| crystal | symmetry | observed | theory | result |
|---|---|---|---|---|
| tetragonal Al4NiCuRu2 | #99 | - | MACE-MPA-0 (machine-learned potential) | B0 165 GPa |
| trigonal SiC | #156 | SiC (6H, P63mc): hole mass 1 m_e (p-type, Hall measurements) | DFT (LDA) | orientationally averaged effective hole mass (harmonic average) 0.585 m_0 |